Within DFT (r2SCAN), Cd3Hg2S4Se [R3m] (remark: doubtful: it includes the strain energy of another functional's geometry) is found to have an E_form of -0.57 eV atom⁻¹.
Within hybrid DFT (HSE06), Sc2Sb2SeTe5 [Cm] is found to have a calculated band gap of 0.21 eV.
Within DFT-PBE, the (110) facet of vanadium tantalum carbide (VTaC2) [P4/mmm] (film thickness 8.7 Å) is found to have a surface energy σ of 1.35 J m⁻².
The (010) surface of IrCu3Al5 [Imm2] (13.0 Å film) was studied in PET-OMat-S (machine-learned potential), where its surface energy σ equals 1.12 J m⁻².
Within DFT-PBE, the Nb-Pt-Al compound NbPt2Al3 [Pmc2_1] is found to have a Debye temperature derived from elastic moduli of 260.8 K.
tungsten molybdenum carbide (WMo4C5) [Amm2] was studied in optB88-vdW, where its electronic DOS in a window of about ±0.4 eV centered on the Fermi energy equals 0.205 states/eV per atom.
Within PBE+D3(BJ), a 2D form of TiPS3 [R-3] (2L) (remark: doubtful) is found to have a total density of states (TDOS) at E_F of 0.511 states/eV per atom, a spin polarization ratio near the Fermi energy of 20.51 % and a highest spin magnetic moment among all atomic sites of 0.485 μ_B.
The (11-20) facet of chromium manganese telluride (CrMnTe2) [P-3m1] (film thickness 6.3 Å) was studied in PET-OMat-S (machine-learned potential), where its surface energy σ equals 0.51 J m⁻².